DFT-PBE gives cubic monostrontium ruthenate in No. 221 (under 7.5 GPa pressure) (remark: doubtful) a DOS within ~0.2 eV of EF of 0.588 states/eV per atom. DFT-PBEsol gives titanium(III) nitride a DOS within ~0.2 eV of EF of 0.403 states/eV per atom, an average Fermi velocity of 7.337 10⁵ m/s, a modulus of rigidity (Hill average) of 199.1 GPa, a Hill Young's modulus EH of 490.1 GPa, a stiffness matrix element C11 of 645.1 GPa and a stiffness matrix element C12 of 132.3 GPa. In the lab, it shows a shear modulus of 173 GPa (Brillouin scattering), a Young's modulus of 350 GPa, a C11 of 625 GPa (cubic) and a C12 of 165 GPa (cubic). r²SCAN+rVV10 gives orthorhombic CoNiCuAl₃ in No. 63 (under 9 GPa pressure) a calculated band gap of 0.00 eV. DFT-r2SCAN predicts that monoclinic LaYTa₂O₈ in No. 5 (-0.75% (001) biaxial strain) has an elastic strain energy of 0.926 meV atom⁻¹ and an average in-plane normal stress (+ tensile, − compressive) of -1.584 GPa.